DFT results

compound, symmetry, theory, E_form [eV atom⁻¹]
CsInH4, "F-43m, no. 216", DFT (PBEsol), -0.07
La2ZnAgGe2, "P-6m2, no. 187", DFT (PBEsol), -0.65